First-principles data

zirconium disilicide (Cmcm, No. 63), B hopping between interstitial positions, stable configuration: substitutional B on the Si sublattice plus the ejected Si atom
functional: r²SCAN+rVV10 on rescaled r²SCAN geometries
remark: not checked against measurements; an unconverged hop may be higher
migration barrier for diffusion along [001] (without zero-point energy): 1.16 eV
migration barrier for diffusion along [001] (with zero-point energy from r2SCAN): 1.15 eV

dititanium nitride (P4₂/mnm, No. 136), I hopping between interstitial positions
functional: PBEsol on rescaled r²SCAN geometries
remark: not checked against measurements; the lowest interstitial has a host atom off its site, which may take a high barrier to reach; in the undisturbed crystal it would dissolve less, bind to vacancies more strongly and perhaps move faster; the small cell strains the interstitial, raising its energy; the small cell strains the saddle, raising its energy; reaching this path from the most stable site may cost more
migration barrier for diffusion along [001] (without zero-point energy): 0.48 eV
migration barrier for diffusion along [001] (with zero-point energy from r2SCAN): 0.47 eV